First-principles data

Within HSE06 on r²SCAN geometries, potassium interstitial in amorphous CaMgSi₂O₆ (EF = (E_VBM + E_CBM)/2) (remark: not checked against measurements; a learned potential made the glass) is found to have a lowest-energy charge state of 1 e.
an extra La atom in amorphous SiO₂ with one OH group per six Si (EF = (E_VBM + E_CBM)/2) was studied in r2SCAN meta-GGA (remark: not checked against measurements; the glass is a bond-switching model), where its lowest-energy charge state equals 1 e.
an interstitial K in 42% H a-SiC:H (EF = (E_VBM + E_CBM)/2) was studied in PBEsol on r²SCAN geometries (remark: not checked against measurements; the glass is a bond-switching model), where its lowest-energy charge state equals 1 e.
an extra Be atom in amorphous SiO2 (Fermi level at mid-gap) was studied in HSE06 on r²SCAN geometries (remark: not checked against measurements; a learned potential made the glass; no lower charge was tried), where its lowest-energy charge state equals 0.00 e.
Within HSE06 on r²SCAN geometries, interstitial Li at the ⟨a+c⟩ mixed TD in gallium nitride (P6₃mc) (b = 1/3⟨11-23⟩, line direction [0001], slip plane (11̄00), lowest-energy core found, one defect every 10.4 Å along the line) (remark: not checked against measurements) is found to have a most stable charge state at the dislocation core with the Fermi level at mid-gap of 1 e, a thermodynamically stable defect charge state in bulk, midgap Fermi level of 1 e and a +1/-1 charge-state transition energy at the dislocation core, referenced to the bulk valence band edge of 2.11 eV.
an extra Li atom in amorphous MgSiO3 (Fermi level at mid-gap) was studied in r2SCAN meta-GGA (remark: not checked against measurements; a learned potential made the glass), where its lowest-energy charge state equals 1 e.
Within PBEsol on r²SCAN geometries, cobalt interstitial in amorphous InGaZnO₄ (EF = (E_VBM + E_CBM)/2) (remark: not checked against measurements; a learned potential made the glass) is found to have a lowest-energy charge state of 3 e.
an extra In atom in amorphous SiOₓ with x = 1.5 (EF = (E_VBM + E_CBM)/2) was studied in HSE06 on r²SCAN geometries (remark: not checked against measurements; the glass is a bond-switching model), where its lowest-energy charge state equals 1 e.
an interstitial Cd impurity in carbon-doped silicon oxide (SiCOH) with 2 CH3 per 3 Si (EF = (E_VBM + E_CBM)/2) was studied in HSE06 on r²SCAN geometries (remark: not checked against measurements; the glass is a bond-switching model; no lower charge was tried), where its lowest-energy charge state equals 0.00 e.
Within DD-PBE0 on r²SCAN geometries, an interstitial Bi in organosilicate glass (SiCOH) with CH₂ making up a quarter of the inter-silicon bridges (EF = (E_VBM + E_CBM)/2) (remark: not checked against measurements; the glass is a bond-switching model) is found to have a lowest-energy charge state of 0.00 e.
Within r2SCAN meta-GGA, an interstitial Ga atom in fluorinated silicate glass (SiOF) containing 7% F (EF = (E_VBM + E_CBM)/2) (remark: not checked against measurements; the glass is a bond-switching model) is found to have a lowest-energy charge state of 1 e.
Within r²SCAN+rVV10 on r²SCAN geometries, aluminum interstitial in amorphous ZnSnO₃ (EF = (E_VBM + E_CBM)/2) (remark: not checked against measurements; a learned potential made the glass) is found to have a lowest-energy charge state of 3 e.
an extra Li atom in amorphous SiO2 (Fermi level at mid-gap) was studied in r2SCAN meta-GGA (remark: not checked against measurements; a learned potential made the glass), where its lowest-energy charge state equals 1 e.
ordinary-density a-SiO₂ from a bond-switching model, with one extra Na atom (EF = (E_VBM + E_CBM)/2) was studied in DD-PBE0 on r²SCAN geometries (remark: not checked against measurements; the glass is a bond-switching model), where its lowest-energy charge state equals 1 e.
interstitial Zn in a-SiCN:H with 39 at.% H (EF = (E_VBM + E_CBM)/2) was studied in HSE06 on r²SCAN geometries (remark: not checked against measurements; the glass is a bond-switching model; no lower charge was tried), where its lowest-energy charge state equals 0.00 e.
Within r2SCAN meta-GGA, tin interstitial in amorphous AlN (EF = (E_VBM + E_CBM)/2) (remark: not checked against measurements; a learned potential made the glass) is found to have a lowest-energy charge state of 1 e.